Simulation summary

WSTe [P-3m1], +1.6% biaxial strain in the (0001) plane; r2SCAN+D3(BJ); perpendicular strain ε$_{⊥}$ along the (0001) normal: -0.652 %